Calculated properties

LAK predicts that bromine incorporated on the tellurium sublattice in ordered MgTe0.5Se0.5 (P-4m2) (substituted fraction x = 1/8) (remark: doubtful: it includes the strain energy of another functional's geometry) has a substitution energy of 0.86 eV.
PET-MAD-S 1.6 (machine-learned potential) gives bismuth incorporated on the tantalum sublattice in TaW2MoN4 (P-3m1) (substituted fraction x = 1/4) a substitution energy of 6.42 eV.
PET-OMAD-S (machine-learned potential) gives mercury incorporated on the indium sublattice (site 1 of 3) in ordered In0.5Ga0.5Sb (P1) (substituted fraction x = 1/6) a substitution energy of 0.60 eV.
PBEsol predicts that zinc incorporated on the gallium sublattice (site 2 of 2) in ordered Ga0.4Al0.6As (Cm) (substituted fraction x = 1/6) (remark: doubtful) has a substitution energy of 0.79 eV.
r²SCAN gives iodine incorporated on the sulfur sublattice (4-fold site) in KCu4S3 (P4/mmm) (substituted fraction x = 1/12) a substitution energy of 0.15 eV.
LDA gives hafnium incorporated on the bismuth sublattice (site 2 of 3) in Bi3SbTe6 (R3m) (substituted fraction x = 1/12) (remark: doubtful: it includes the strain energy of another functional's geometry) a substitution energy of -0.89 eV.
PBE gives phosphorus incorporated on the silicon sublattice (site 3 of 3) in ordered Ge0.625Si0.375 (P3m1) (substituted fraction x = 1/12) a substitution energy of 0.31 eV.
PET-OMat-S (machine-learned potential) gives platinum incorporated on the copper sublattice (site 2 of 2) in Cu2TlInSe4 (I-4) (substituted fraction x = 1/8) a substitution energy of 0.95 eV.
MACE-MPA-0 (machine-learned potential) gives hafnium incorporated on the titanium sublattice in ordered Zr0.5Ti0.5N (R-3m) (substituted fraction x = 1/7) a substitution energy of -0.33 eV.
r²SCAN predicts that tin incorporated on the phosphorus sublattice in SD-Li2PNO2 (substituted fraction x = 1/6) has a substitution energy of 6.51 eV.
PET-OMat-S (machine-learned potential) gives tin incorporated on the aluminum sublattice in AlAsN2O (Cc) (substituted fraction x = 1/6) a substitution energy of 4.57 eV.
PBE gives titanium incorporated on the niobium sublattice in D019 NbCo3 (substituted fraction x = 1/6) (remark: doubtful) a substitution energy of -0.01 eV.
PET-OMat-S (machine-learned potential) gives silicon incorporated on the arsenic sublattice in La6GaAs (P4/mmm) (substituted fraction x = 1/4) a substitution energy of 1.00 eV.
WC gives gallium incorporated on the germanium sublattice in ordered TiSi0.75Ge0.25 (Fmmm) (substituted fraction x = 1/4) (remark: doubtful: it includes the strain energy of another functional's geometry) a substitution energy of 0.00 eV.
r²SCAN gives sulfur incorporated on the arsenic sublattice in SrCu4As2 (R-3m) (substituted fraction x = 1/8) a substitution energy of -0.28 eV.
PET-OMat-S (machine-learned potential) predicts that antimony incorporated on the germanium sublattice in KAgGeF6 (F-43m) (substituted fraction x = 1/4) has a substitution energy of 1.25 eV.
LDA predicts that copper incorporated on the potassium sublattice in ordered Rb0.5K0.5Cl (P4/mmm) (substituted fraction x = 1/8) has a substitution energy of 3.96 eV.
PBE predicts that niobium incorporated on the titanium sublattice in GeTiO4 (P-42_1m) (substituted fraction x = 1/4) has a substitution energy of 1.39 eV.
PET-MAD-S 1.6 (machine-learned potential) predicts that chlorine incorporated on the carbon sublattice in Zr2CSn MAX phase (substituted fraction x = 1/8) has a substitution energy of 1.02 eV.
PBEsol gives indium incorporated on the lithium sublattice in Na2LiSbO4 (P-6m2) (at a (0001) biaxial strain of -1% (ordered structure's axes), site fraction 1/4) a substitution energy of -0.83 eV.
r²SCAN gives arsenic incorporated on the germanium sublattice in ordered Ta3Sn0.5Ge0.5 (Pm-3) (substituted fraction x = 1/4) (remark: doubtful: it includes the strain energy of another functional's geometry) a substitution energy of -0.13 eV.
PET-MAD-S 1.6 (machine-learned potential) predicts that a selenium substitutional in trigonal Te (P3_121) (substituted fraction x = 1/27) (remark: doubtful: it includes the strain energy of another functional's geometry) has a substitution energy of 0.08 eV.
PBEsol predicts that Se substituting for P in Li2GaPTe (P4/mmm) (1 in 5) (remark: doubtful) has a substitution energy of -0.82 eV.
r²SCAN gives boron incorporated on the carbon sublattice in Na2PdC2 (P-3m1) (substituted fraction x = 1/12) (remark: doubtful) a substitution energy of 1.66 eV.